DFT results

We ran r²SCAN+D3(BJ) on V2Pt2S6TeSe (P1, #1) (FM spin arrangement) and found that its net magnetic moment μ is 0.17 μB per atom.
When Cd3Sn2Se2Te3 (C2/m, #12) (+1.5% (001) biaxial strain, out-of-plane dimension fixed) is calculated with HSE06, the electronic density of states near the Fermi level (within about 0.2 eV) is 0.029 states/eV per atom, the strain energy is 3.262 meV/atom and the average in-plane stress (tensile positive) is 1.202 GPa.
When Al2Sn2O7 (C2/c, #15) (constrained to the Al2Ge2O7 lattice) is calculated with mBEEF, the calculated direct gap Eg,dir is 2.721 eV.
We ran r2SCAN on Ca3Al3Sn2TaO14 (P321) and found that its heat of formation is -2.86 eV/atom.
We ran LAK on strontium aluminum niobate (Fm-3m, #225) ((001) biaxial strain, ε = +1.5%) (remark: doubtful) and found that its reciprocal of the direction-averaged inverse hole effective mass is 1.206 mₑ.
We ran WC on Ti4Si3Ge (P2/m, #10) (uniaxial strain ε = +4.5% along [100]) and found that its average volume per atom is 15.1 Å3/atom.
We ran PBEsol on Al2VCr2N5 (R3m) (remark: doubtful: the average over energy may be far from the value at the Fermi level itself, and can even change the other way) and found that its electronic density of states near the Fermi level (within about 0.2 eV) is 0.269 states/eV per atom.
When ScFeAl2 (Cmcm, #63) (magnetic moments reversed on every other (001) plane) is calculated with optPBE-vdW, the electronic density of states near the Fermi level (within about 0.4 eV) is 0.922 states/eV per atom and the maximum atom-resolved spin moment is 0.000 μ_B.
When Ti4Mn3Ru (Pmmm, #47) is calculated with PBEsol, the d_max from Ru to its first coordination shell is 2.615 Å.
When lithium tantalate (R-3c, #167) is calculated with SevenNet-l3i5 (machine-learned potential), the bulk elastic modulus is 152 GPa. In the lab, LiTaO3 (trigonal, R3c) shows a bulk modulus of 126.36 GPa (298 K, Hill average of measured adiabatic single-crystal elastic constants).
We ran HSE06 on TaIr7 (Fm-3m) (remark: doubtful: it includes the strain energy of another functional's geometry) and found that its heat of formation is -0.41 eV/atom.
We ran r2SCAN on GaAl3N2P2 (P3m1, #156) ((11-20) biaxial strain, ε = -0.75%) and found that its average volume per atom is 15.2 Å3/atom.
When diamond cubic silicon is calculated with LDA, the calculated electronic band gap is 0.47 eV. In the lab, it shows a band gap of 1.1 eV (bulk).
We ran PET-OMat-S+D3(BJ) (machine-learned potential) on Al2WO6 (P-31m, #162) and found that its average volume per atom is 9.5 Å3/atom.
When HfVF6 (Fm-3m) is calculated with r2SCAN, the polycrystalline shear modulus in the Voigt-Reuss-Hill approximation is 36.16 GPa, the E_Hill is 95.30 GPa, the C11 is 235.5 GPa, the C12 is 12.91 GPa, the C44 is 12.95 GPa and the maximum atom-resolved spin moment is 2.690 μ_B.
We ran PET-MAD-S 1.6 (machine-learned potential) on In8Al2P8BiSb (Pm, #6) (remark: without LO-TO splitting) and found that its highest phonon wavenumber at q = 0 (without LO–TO splitting) is 418 cm⁻¹.
We ran PET-OMat-S (machine-learned potential) on CoCuO4 (I4_1md, #109) (constrained to the IrCuO4 lattice) and found that its C44 is 33.56 GPa, its isotropic Poisson ratio (VRH) is 0.329, its longitudinal sound velocity vl (polycrystalline) is 5.144 km s⁻¹, its transverse acoustic velocity vT in polycrystalline form is 2.599 km s⁻¹ and its Debye temperature derived from elastic moduli is 395.2 K.
We ran r2SCAN on VNb2TaSi4 (Pmmm, #47) (external pressure of 12 GPa) and found that its a is 3.413 Å, its cell parameter along the b axis is 4.427 Å, its c-axis lattice parameter is 7.457 Å, its volumetric mass density is 7.812 g cm⁻³, its ⟨dNN⟩ is 2.509 Å and its mean bond length between the Nb site and its 12 nearest neighbours is 2.762 Å.
When BaBiCuS3 (Cmcm) is calculated with HSE06, the calculated electronic band gap is 2.26 eV.
When ZnS (P63mc) (+1.5% uniaxial strain along [1-100]) is calculated with HSE06, the calculated electronic band gap is 3.34 eV. Measurements on unstrained ZnS (phase not stated) find a band gap of 3.8 eV (298 K).
When CoNiHf3Si4 (Cm, #8) is calculated with HSE06, the electronic density of states near the Fermi level (within about 0.2 eV) is 0.310 states/eV per atom.
We ran SCAN on Ga3BAs4 (P3m1) (remark: doubtful: the gap is so narrow that the bands may be crossed or inverted) and found that its calculated electronic band gap is 0.09 eV.
We ran LDA on Nb7Co6 (R-3m, #166) (uniaxial strain ε = +1.5% along [11-20]) and found that its electronic density of states near the Fermi level (within about 0.4 eV) is 1.103 states/eV per atom.
We ran SG4 on CaMg3Ge8O20 (Pm, #6) and found that its electron band mass is 0.31 mₑ.